Computed values

## PbTh(PO4)2 (space group P-1)
r2SCAN meta-GGA results
m*_DOS (electrons): 25 m_0
effective density of states at the conduction band edge at 300 K: 3.1e+21 cm^-3
energy distance from the lowest conduction band to the next: 0.00 eV
hole effective mass: 3.0 m_0
density of states effective mass of holes: 4.8 m_0
hole effective density of states (Nv) at 300 K: 2.7e+20 cm^-3